First-principles data

Formula	Case	Functional	Remark	Nuclear quadrupole coupling constant C_Q of ¹⁷O [MHz]
amorphous InGaZnO4	O atom (bonded to 1 In and 2 Ga; 3.12 Å from the defect) at an O vacancy holding two H (charge +2; as one H on metal and a hydroxyl; the missing O was bonded to 3 In and 1 Ga; nearest metals In at 2.1 Å, In at 2.2 Å, Ga at 2.3 Å, In at 2.4 Å and Ga at 3.4 Å)	LAK on r²SCAN geometries	such values missed their lab check; a learned potential made the glass	2.88